optB88-vdW predicts that Sn_{As} in tetragonal La₂PdZnAs₂O₂ (space group P4̄m2) (1/8 substitution) has an electronic density of states near the Fermi level (within about 0.4 eV) of 0.337 states/eV per atom.

DFT-PBEsol gives Si_{C} in tetragonal dititanium carbide (space group I4₁/amd) (1/8 substitution) an electronic density of states near the Fermi level (within about 0.4 eV) of 0.607 states/eV per atom.

SCAN+rVV10 gives Cd_{Au} in tetragonal NiAu₄Cu₂ (space group I4/mmm) (with 25% cadmium) an electronic density of states near the Fermi level (within about 0.4 eV) of 0.409 states/eV per atom.

DFT-PBEsol predicts that trigonal NbCr₆Sn₃Ge₃ (space group P3m1) has an electronic density of states near the Fermi level (within about 0.4 eV) of 1.102 states/eV per atom.

AM05 predicts that Co3Ni (space group P-6m2) has an electronic density of states near the Fermi level (within about 0.4 eV) of 1.073 states/eV per atom, a spin polarisation of the electronic states near the Fermi level of -50.30 % and a highest spin magnetic moment among all atomic sites of 1.557 Bohr magnetons.

WC predicts that CuAl2-type dichromium boride has an electronic density of states near the Fermi level (within about 0.4 eV) of 0.831 states/eV per atom.

hybrid DFT (HSE06) gives Cu_{Pt}× in tetragonal Pt₂CuIn (space group I4/mmm) (simulation box of 32 atoms) an electronic density of states near the Fermi level (within about 0.4 eV) of 0.218 states/eV per atom.

mBEEF gives V_{Zr}× in tetragonal Zr₂Nb₂Pd (space group I4/mmm) (simulation box of 25 atoms) an electronic density of states near the Fermi level (within about 0.4 eV) of 0.926 states/eV per atom.

DFT-PBEsol gives W_{Zr} in AlB2-type zirconium diboride (1/8 substitution) an electronic density of states near the Fermi level (within about 0.4 eV) of 0.177 states/eV per atom.

HSEsol predicts that Nᵢ× in rhombohedral Ca₂PtNi₃ (space group R3̄m) (simulation box of 24 atoms) has an electronic density of states near the Fermi level (within about 0.4 eV) of 0.383 states/eV per atom.

HISS gives Cd_{Pd} in delta-Pd₂Al₃ (space group P3̄m1) (1/18 substitution) an electronic density of states near the Fermi level (within about 0.4 eV) of 0.186 states/eV per atom.

DFT (r2SCAN) predicts that cubic ScVF₆ (space group Fm3̄m) (remark: doubtful: the cells may be in different spin or electronic states, so their differences needn't come from the stated change) has an electronic density of states near the Fermi level (within about 0.4 eV) of 0.501 states/eV per atom.

hybrid DFT (HSE06) gives Zr substituting for Hf in Ba2LaHfO6 (space group C2/m) (1 in 4) an electronic density of states near the Fermi level (within about 0.4 eV) of 0.760 states/eV per atom.

vdW-DF2 predicts that a neutral Ti-on-Zn antisite in Ti2ZnAl (space group P4/mmm) (32-atom cell) has an electronic density of states near the Fermi level (within about 0.4 eV) of 1.000 states/eV per atom.

HSE03 gives a neutral Zr-on-Zn antisite in ZrNi2Zn3 (space group P6/mmm) (36-atom cell) an electronic density of states near the Fermi level (within about 0.4 eV) of 0.444 states/eV per atom.

HSE12 predicts that Pd_{Ni} in tetragonal Ir₃Ni (space group P4/mmm) (1/8 substitution) has an electronic density of states near the Fermi level (within about 0.4 eV) of 0.591 states/eV per atom.

r2SCAN+D3(BJ) predicts that O_{C} (next to 5 Nb and 1 Ti) in monoclinic TiNb₂WC₂ (space group Pm) (1/8 substitution) has an electronic density of states near the Fermi level (within about 0.4 eV) of 0.400 states/eV per atom.

SOGGA predicts that La_{Ca} (12-fold site) in trigonal Ca₃Pd₉B₂Ge (space group P3̄) (1/9 substitution) has an electronic density of states near the Fermi level (within about 0.4 eV) of 0.339 states/eV per atom.

DFT-PBEsol predicts that Y_{Zr} (site 1 of 4) in trigonal Zr₅Te₆ (space group P3̄m1) (1/15 substitution) has an electronic density of states near the Fermi level (within about 0.4 eV) of 0.612 states/eV per atom.

HSE12 predicts that Fe substituting for Ni in BaNiGa2 (space group Cmcm) (1 in 8) has an electronic density of states near the Fermi level (within about 0.4 eV) of 0.390 states/eV per atom, a spin polarisation of the electronic states near the Fermi level of 1.15 % and a highest spin magnetic moment among all atomic sites of 3.030 Bohr magnetons.

DFT (LDA) predicts that monoclinic Sn₂GePb (space group C2/m) has an electronic density of states near the Fermi level (within about 0.4 eV) of 0.186 states/eV per atom.

MS-PBEl predicts that monoclinic In₆Se₃S₂ (space group C2/m) has an electronic density of states near the Fermi level (within about 0.4 eV) of 0.206 states/eV per atom.

MVS predicts that monoclinic Mo₃RuCN (space group C2) has an electronic density of states near the Fermi level (within about 0.4 eV) of 0.647 states/eV per atom.

DFT-PBEsol predicts that tetragonal Sc₂CuGa₂ (space group P4/mbm) has an electronic density of states near the Fermi level (within about 0.4 eV) of 0.646 states/eV per atom.